When Si_Ge in Fe2AlGe (Fm-3m) (1 of 8 replaced) is calculated with PBEsol+DMFT, the maximum long-time d-shell magnetic moment in the paramagnetic phase is 0.259 μ_B and the max. d-shell μ_inst is 1.637 μ_B.

When Mn3Al9Ga (Cc) (pair in the far arrangement) is calculated with PBEsol+DMFT, the maximum long-time d-shell magnetic moment in the paramagnetic phase is 1.131 μ_B and the max. d-shell μ_inst is 2.201 μ_B.

We ran PBEsol+DMFT on N_C (next to 3 Hf and 3 W) in HfWNbC3 (P3m1) (x_N = 16.7%) and found that its maximum long-time d-shell magnetic moment in the paramagnetic phase is 0.060 μ_B and its max. d-shell μ_inst is 1.654 μ_B.

When Ru substituting for Al in Zr3AlC2 MAX phase (P63/mmc) (1 in 6) is calculated with PBEsol+DMFT, the maximum long-time d-shell magnetic moment in the paramagnetic phase is 0.200 μ_B and the max. d-shell μ_inst is 1.511 μ_B.

When Sc2Co3Pt (P63/mmc) is calculated with PBEsol+DMFT, the maximum long-time d-shell magnetic moment in the paramagnetic phase is 0.354 μ_B and the max. d-shell μ_inst is 1.489 μ_B.

We ran PBEsol+DMFT on a neutral V interstitial in Mo3VTe8 (Pmm2) (24-atom cell) and found that its maximum long-time d-shell magnetic moment in the paramagnetic phase is 0.695 μ_B and its max. d-shell μ_inst is 1.968 μ_B.

When Sn substituting for Fe in epsilon-FeSi (P213) (12.5% Sn) is calculated with PBEsol+DMFT, the maximum long-time d-shell magnetic moment in the paramagnetic phase is 0.307 μ_B and the max. d-shell μ_inst is 1.635 μ_B.

When CoCu (P3m1) is calculated with PBEsol+DMFT, the maximum long-time d-shell magnetic moment in the paramagnetic phase is 0.739 μ_B and the max. d-shell μ_inst is 1.593 μ_B.

When α-Cr is calculated with PBEsol+DMFT, the maximum long-time d-shell magnetic moment in the paramagnetic phase is 0.135 μ_B and the max. d-shell μ_inst is 1.926 μ_B.

We ran PBEsol+DMFT on P_O (next to 2 Ta) in Ba2TaRuO6 (P4/mmm) (1 of 24 replaced) and found that its maximum long-time d-shell magnetic moment in the paramagnetic phase is 0.815 μ_B and its max. d-shell μ_inst is 1.482 μ_B.

We ran PBEsol+DMFT on Co8Si (I4/mmm) and found that its maximum long-time d-shell magnetic moment in the paramagnetic phase is 0.678 μ_B and its max. d-shell μ_inst is 1.576 μ_B.

When neutral v_V in YMnVSi2 (I-4m2) (25 atoms per supercell) is calculated with PBEsol+DMFT, the maximum long-time d-shell magnetic moment in the paramagnetic phase is 2.272 μ_B and the max. d-shell μ_inst is 2.851 μ_B.

When neutral V_Nb in NbPd6Zn (P4/mmm) (32 atoms per supercell) is calculated with PBEsol+DMFT, the maximum long-time d-shell magnetic moment in the paramagnetic phase is 0.072 μ_B and the max. d-shell μ_inst is 1.747 μ_B.

We ran PBEsol+DMFT on Mn4CrO8 (C2/m) (remark: not the ground state) and found that its maximum long-time d-shell magnetic moment in the paramagnetic phase is 4.797 μ_B and its max. d-shell μ_inst is 4.817 μ_B.

We ran PBEsol+DMFT on the (010) face of wolframite NiWO4 (5.6-Å-thick slab) (remark: not the ground state) and found that its maximum long-time d-shell magnetic moment in the paramagnetic phase is 1.878 μ_B and its max. d-shell μ_inst is 1.914 μ_B.

We ran PBEsol+DMFT on a (100) thin film of Co2Pd2Ni5 (~10 Å thick, indexed on the ordered crystal's axes) and found that its maximum long-time d-shell magnetic moment in the paramagnetic phase is 1.888 μ_B and its max. d-shell μ_inst is 1.963 μ_B.

When La3MnGaSe7 (P63) is calculated with PBEsol+DMFT (remark: not the ground state), the maximum long-time d-shell magnetic moment in the paramagnetic phase is 4.742 μ_B and the max. d-shell μ_inst is 4.770 μ_B.

We ran PBEsol+DMFT on CaCo2BP (I4mm) and found that its maximum long-time d-shell magnetic moment in the paramagnetic phase is 0.058 μ_B, its max. d-shell μ_inst is 1.377 μ_B and its effective mass enhancement is 1.207.

When NbV4Mn5 (P4/mmm) is calculated with PBEsol+DMFT, the maximum long-time d-shell magnetic moment in the paramagnetic phase is 0.130 μ_B, the max. d-shell μ_inst is 1.881 μ_B and the effective mass enhancement is 1.252.

We ran PBEsol+DMFT on TaV2Ni6Zn3 (Cmmm) and found that its maximum long-time d-shell magnetic moment in the paramagnetic phase is 0.343 μ_B, its max. d-shell μ_inst is 1.919 μ_B and its effective mass enhancement is 1.365.

We ran PBEsol+DMFT on a neutral Mn-on-Co antisite in MnFeCoNi (I-4m2) (32-atom cell) and found that its maximum long-time d-shell magnetic moment in the paramagnetic phase is 1.864 μ_B and its max. d-shell μ_inst is 2.660 μ_B.

When Tl2CrF6 (P-3m1) is calculated with PBEsol+DMFT, the maximum long-time d-shell magnetic moment in the paramagnetic phase is 2.878 μ_B and the max. d-shell μ_inst is 3.015 μ_B.

We ran PBEsol+DMFT on Y2RuCo (Fm-3m) and found that its maximum long-time d-shell magnetic moment in the paramagnetic phase is 0.362 μ_B, its max. d-shell μ_inst is 1.470 μ_B and its effective mass enhancement is 1.433.

We ran PBEsol+DMFT on Mn_Ni in W6PtNi (P4/mmm) (1 of 4 replaced) and found that its maximum long-time d-shell magnetic moment in the paramagnetic phase is 2.443 μ_B and its max. d-shell μ_inst is 2.955 μ_B.